Computed values

DFT (r2SCAN) gives Zr2TiZn (space group No. 131) (in the unit cell of Zr2TiAu) a density of states N(E) averaged over approximately EF ± 0.2 eV of 0.980 states/eV per atom.
LDA (VWN) predicts that Ag3NiAl4 (space group No. 123) has a density of states N(E) averaged over approximately EF ± 0.2 eV of 0.339 states/eV per atom.
r²SCAN+rVV10 predicts that Mn2B2Si (space group No. 65) (-1.6% (001) biaxial strain) has a density of states N(E) averaged over approximately EF ± 0.2 eV of 0.361 states/eV per atom, an E(ε) − E(0) of 9.605 meV/atom and a mean biaxial stress (tension positive) of -11.72 GPa.
DFT (r2SCAN) gives WFe2Ni (space group No. 123) (under 2.5 GPa) a density of states N(E) averaged over approximately EF ± 0.2 eV of 0.497 states/eV per atom, a mean carrier speed at the Fermi energy of 3.747 10⁵ m/s, a spin polarisation in the vicinity of the Fermi level of -46.14 % and a maximum local spin moment of 1.688 μ_B.
DFT (LDA) gives Sc4Ru3In (space group No. 123) a density of states N(E) averaged over approximately EF ± 0.2 eV of 0.551 states/eV per atom.
DFT (LDA) predicts that Mo3WN2 (space group Pmm2) (-1% uniaxial strain along [001]) has a density of states N(E) averaged over approximately EF ± 0.2 eV of 0.371 states/eV per atom.
r²SCAN+rVV10 gives Ru2AlCu (space group R-3m) (on the lattice of Ru2NiCu) (remark: doubtful) a density of states N(E) averaged over approximately EF ± 0.2 eV of 0.842 states/eV per atom.
DFT (LDA) gives Cu2SnTe3 (space group No. 44) a density of states N(E) averaged over approximately EF ± 0.2 eV of 0.155 states/eV per atom.
HSE12s gives C40 vanadium disilicide (space group No. 180) a density of states N(E) averaged over approximately EF ± 0.2 eV of 0.375 states/eV per atom.
optB86b-vdW predicts that C54 TiGe2 (space group Fddd) (+0.5% biaxial strain in the (001) plane) has a density of states N(E) averaged over approximately EF ± 0.2 eV of 0.370 states/eV per atom, an E(ε) − E(0) of 0.497 meV/atom and a mean biaxial stress (tension positive) of 1.110 GPa.
LDA+U gives Lu3As2Bi (space group No. 164) a density of states N(E) averaged over approximately EF ± 0.2 eV of 0.257 states/eV per atom.
WC gives Ti2InGa (space group No. 123) (in the unit cell of Ti2InAl) a density of states N(E) averaged over approximately EF ± 0.2 eV of 0.744 states/eV per atom and a mean carrier speed at the Fermi energy of 3.361 10⁵ m/s.